We ran r²SCAN+U on CrF₆In₃ (Fm3̄m, #225) and found that its F 2p electron count per atom (filled states) is 5.6 and its fluorine 2p band centre (filled states only, valence band top at zero) is -4.90 eV.

We ran r²SCAN+rVV10 on SbTeY (P4/nmm, #129) and found that its Te 5p electron count per atom (filled states) is 4.5 and its normalized first moment of the occupied Te 5p projected density of states about EF is -2.36 eV.

When AlCuSrZn (R3m, #160) is calculated with DFT-r2SCAN, the Cu 3d electron count per atom (filled states) is 9.8, the normalized first moment of the occupied Cu 3d projected density of states about EF is -3.48 eV, the Zn 3d electron count per atom (filled states) is 10, the normalized first moment of the occupied Zn 3d projected density of states about EF is -7.75 eV, the Al 3p electron count per atom (filled states) is 3.4 and the normalized first moment of the occupied Al 3p projected density of states about EF is -2.55 eV.

When YPd7P2 (I4/mmm) is calculated with DFT-r2SCAN, the Y 4d electron count per atom (filled states) is 2.0, the normalized first moment of the occupied Y 4d projected density of states about EF is -3.19 eV, the Pd 4d electron count per atom (filled states) is 9.2, the normalized first moment of the occupied Pd 4d projected density of states about EF is -3.51 eV, the P 3p electron count per atom (filled states) is 3.5 and the normalized first moment of the occupied P 3p projected density of states about EF is -5.39 eV.

We ran DFT-r2SCAN on In₇La₃Pd₄ (C2/m, #12) and found that its In 5s electron count per atom (filled states) is 1.1, its normalized first moment of the occupied In 5s projected density of states about EF is -5.72 eV, its In 5p electron count per atom (filled states) is 2.0 and its normalized first moment of the occupied In 5p projected density of states about EF is -2.70 eV.

When LiO₆Sc₂Ta (R3, #146) is calculated with DFT-r2SCAN, the Sc 3d electron count per atom (filled states) is 1.2, the scandium 3d band centre (filled states only, valence band top at zero) is -2.28 eV, the Ta 5d electron count per atom (filled states) is 2.3, the tantalum 5d band centre (filled states only, valence band top at zero) is -3.31 eV, the O 2p electron count per atom (filled states) is 5.0 and the oxygen 2p band centre (filled states only, valence band top at zero) is -1.75 eV.

When AgPS₃ (C2/m, #12) is calculated with DFT-r2SCAN, the Ag 4d electron count per atom (filled states) is 9.9, the silver 4d band centre (filled states only, valence band top at zero) is -2.87 eV, the P 3p electron count per atom (filled states) is 2.8, the S 3p electron count per atom (filled states) is 4.5 and the sulfur 3p band centre (filled states only, valence band top at zero) is -3.10 eV.

We ran DFT-r2SCAN on BaCuPdSi (R3m, #160) and found that its Si 3p electron count per atom (filled states) is 3.5 and its normalized first moment of the occupied Si 3p projected density of states about EF is -2.92 eV.